DFT results

At the GGA-PBEsol level, Li7Ga (space group P-1) shows a DOS within ~0.2 eV of EF of 0.380 states/eV per atom, a VRH shear modulus G of 11.13 GPa, a VRH Young's modulus of 28.11 GPa, a Poisson's ratio νH in the Hill approximation of 0.263, a vL (polycrystal) of 4.949 km s⁻¹ and a shear sound speed (polycrystalline) of 2.808 km s⁻¹.
According to DFT-LDA, Au3Sn4 (space group R-3m) has a DOS within ~0.2 eV of EF of 0.424 states/eV per atom.
At the GGA-PBEsol level, Cd3SnSe2Te2 (space group P4mm) shows a DOS within ~0.2 eV of EF of 0.265 states/eV per atom.
At the GGA-PBEsol level, ScPt6Ag (space group P4/mmm) (+1.6% biaxial strain parallel to (001)) shows a DOS within ~0.2 eV of EF of 0.966 states/eV per atom, a strain-induced change in total energy of 6.781 meV atom⁻¹ and a ⟨σ∥⟩ (tension positive) of 4.120 GPa.
According to DFT-LDA, Ga2Se2Te (space group R3m) has a DOS within ~0.2 eV of EF of 0.298 states/eV per atom.
At the MVS level, Gd2MoO2 (space group I4/mmm) shows a DOS within ~0.2 eV of EF of 0.114 states/eV per atom, a degree of spin polarisation around EF of -56.70 % and a largest local spin magnetic moment μ_spin of 6.776 μ_B.
At the r²SCAN level, Lu3CP (space group Cmcm) (fixed Sc3CP cell) shows a DOS within ~0.2 eV of EF of 0.605 states/eV per atom, a VRH shear modulus G of 80.12 GPa, a VRH Young's modulus of 206.6 GPa, a Poisson's ratio νH in the Hill approximation of 0.289, a vL (polycrystal) of 4.882 km s⁻¹ and a shear sound speed (polycrystalline) of 2.659 km s⁻¹.
According to vdW-DF3-opt2, In2AgAu3Sn3 (space group P3m1) (remark: doubtful) has a DOS within ~0.2 eV of EF of 0.309 states/eV per atom.
At the DFT-LDA level, ZrCoNiZn (space group F222) (+1.5% biaxial strain parallel to (110)) shows a DOS within ~0.2 eV of EF of 0.647 states/eV per atom and a ⟨vF⟩ of 3.285 10⁵ m/s.
According to rev-vdW-DF2+SOC, Mn2CoPb (space group F-43m) has a DOS within ~0.2 eV of EF of 1.212 states/eV per atom, a largest local spin magnetic moment μ_spin of 3.352 μ_B and a largest magnitude of the atomic orbital moment μL of 0.077 μ_B.
At the GGA-PBEsol level, In2Ga2PSb3 (space group P4mm) shows a DOS within ~0.2 eV of EF of 0.526 states/eV per atom.
At the HSE level, YRu2Cd3 (space group P6/mmm) (at 15 GPa) shows a DOS within ~0.2 eV of EF of 0.696 states/eV per atom.
At the BEEF-vdW level, Er2NO (space group R-3m) (remark: not the ground state) shows a DOS within ~0.2 eV of EF of 2.514 states/eV per atom, a ⟨vF⟩ of 0.459 10⁵ m/s, a degree of spin polarisation around EF of -97.44 % and a largest local spin magnetic moment μ_spin of 2.507 μ_B.
At the r²SCAN level, Nb3P4 (space group Immm) shows a DOS within ~0.2 eV of EF of 0.411 states/eV per atom.
At the WC level, PtSn4 (space group Ccce) shows a DOS within ~0.2 eV of EF of 0.314 states/eV per atom.
At the TM level, full-Heusler MnCo2Si shows a DOS within ~0.2 eV of EF of 0.312 states/eV per atom, a ⟨vF⟩ of 5.001 10⁵ m/s, a degree of spin polarisation around EF of 99.99 % and a largest local spin magnetic moment μ_spin of 2.967 μ_B. Measurements on it find an ordered moment of 3.57 μB (Heusler, for Mn).
At the DFT-LDA level, indium (space group I4/mmm) shows a DOS within ~0.2 eV of EF of 0.414 states/eV per atom and a ⟨vF⟩ of 15.70 10⁵ m/s.
At the r2SCAN+SOC level, Y2TaNbSn2 (space group P-4m2) (+3% shear deformation between [110] and [001]) shows a DOS within ~0.2 eV of EF of 0.964 states/eV per atom, a strain-induced change in total energy of 3.402 meV atom⁻¹ and a τ_shear of 1.529 GPa.
At the r²SCAN level, molybdenum phosphide (space group P-6m2) (+3.6% shear deformation between [11-20] and [0001]) shows a DOS within ~0.2 eV of EF of 0.375 states/eV per atom, a ⟨vF⟩ of 6.334 10⁵ m/s, a strain-induced change in total energy of 10.29 meV atom⁻¹ and a τ_shear of 6.315 GPa.
According to WC, orthorhombic SrCuO2 (-3.6% axial strain along [001] at fixed cross-section) has a DOS within ~0.2 eV of EF of 0.169 states/eV per atom, a strain-induced change in total energy of 15.19 meV atom⁻¹ and a uniaxial stress (tension positive) of -10.13 GPa.
According to DFT-LDA, B2 IrAl (space group Pm-3m) has a DOS within ~0.2 eV of EF of 0.251 states/eV per atom.
According to vdW-DF2, rock-salt niobium(IV) carbide (+2.25% shear deformation between [110] and [001]) (remark: doubtful: the differences between the cells may be largely numerical noise or rounding) has a DOS within ~0.2 eV of EF of 0.409 states/eV per atom and a ⟨vF⟩ of 7.318 10⁵ m/s.
According to GGA-PBEsol, AuAg4 (space group I4/m) has a DOS within ~0.2 eV of EF of 0.261 states/eV per atom, a VRH shear modulus G of 36.03 GPa, a VRH Young's modulus of 98.91 GPa, an elastic modulus C11 of 170.3 GPa, an elastic modulus C12 of 104.8 GPa and an elastic modulus C13 of 115.0 GPa.
According to r²SCAN, PtAlIn (space group P4/nmm) (+2.25% axial strain along [100] at fixed cross-section) has a DOS within ~0.2 eV of EF of 0.377 states/eV per atom, a strain-induced change in total energy of 5.407 meV atom⁻¹ and a uniaxial stress (tension positive) of 3.784 GPa.
At the SG4 level, SrIr3Ga2 (space group P6/mmm) (+2.25% shear deformation between [1-100] and [11-20]) (remark: doubtful) shows a DOS within ~0.2 eV of EF of 0.527 states/eV per atom.
According to GGA-PBEsol, RuWO5 (space group Amm2) (biaxially strained by +1.5% in the (100) plane, cell otherwise fixed) has a DOS within ~0.2 eV of EF of 0.238 states/eV per atom, a strain-induced change in total energy of 8.453 meV atom⁻¹ and a ⟨σ∥⟩ (tension positive) of 7.260 GPa.
At the BEEF-vdW level, Al2CuGeO5 (space group P3m1) (remark: doubtful: the cells may be in different spin or electronic states, so their differences needn't come from the stated change) shows a DOS within ~0.2 eV of EF of 0.411 states/eV per atom.
According to r²SCAN, SrAgAl (space group P-62m) has a DOS within ~0.2 eV of EF of 0.515 states/eV per atom, a VRH shear modulus G of 22.35 GPa, a VRH Young's modulus of 57.43 GPa, an elastic modulus C11 of 60.88 GPa, an elastic modulus C12 of 30.75 GPa and an elastic modulus C13 of 32.96 GPa.
At the AM05+SOC level, Rh5GaAs (space group P4/mmm) shows a DOS within ~0.2 eV of EF of 0.856 states/eV per atom.
At the r2SCAN+D3(BJ) level, 1T-tantalum(IV) sulfide (space group P-3m1) (uniaxial strain ∥ [11-20]: -2%) shows a DOS within ~0.2 eV of EF of 0.475 states/eV per atom, a ⟨vF⟩ of 5.576 10⁵ m/s, a strain-induced change in total energy of 4.131 meV atom⁻¹ and a uniaxial stress (tension positive) of -3.490 GPa.
According to AM05, CsRbIrCl4Br2 (space group I-4m2) (+2.4% biaxial strain parallel to (001)) (remark: doubtful: the average over energy may be far from the value at the Fermi level itself, and can even change the other way) has a DOS within ~0.2 eV of EF of 0.851 states/eV per atom.
At the MS0 level, PbGe3C2 (space group P3m1) (-0.75% biaxial strain parallel to (11-20)) shows a DOS within ~0.2 eV of EF of 0.104 states/eV per atom, a strain-induced change in total energy of 1.415 meV atom⁻¹ and a ⟨σ∥⟩ (tension positive) of -1.638 GPa.